beta-Ga2O3 [C2/m], Li on Ga's site next to S on O's site, charge -1, spin 1/2, on the Ga site with 4 O at a mean 1.84 Å and the O site with 3 Ga at a mean 1.91 Å, about Cs symmetry, nucleus: Ga with 4 O at 1.83 to 1.87 Å, 3.29 Å from the atom with the most spin, mean of 2 alike; PBEsol on HSE06 geometries (remark: this charge is never the stable one; the isotropic part lacks core polarization); A_iso(⁶⁹Ga): -9.68 MHz; ⁶⁹Ga anisotropic hyperfine parameter b (A∥ = a + 2b): 0.33 MHz
GaN, Rh interstitial defect, charge 0, spin 1/2, about C1 symmetry, nucleus: Ga with 4 N at 1.91 to 1.95 Å, 4.16 Å from the atom with the most spin; HSE06 hybrid DFT (remark: the isotropic part lacks core polarization); A_iso(⁶⁹Ga): 65.9 MHz; ⁶⁹Ga anisotropic hyperfine parameter b (A∥ = a + 2b): 5.01 MHz